Computed values

Formula & Symmetry & Theory & Interband contribution to ε$_{2}$ at 3 eV & Interband contribution to ε$_{2}$ at 5 eV \\
\hline
V2CrNi9 & P4/mmm & r²SCAN & 20 & 6.3 \\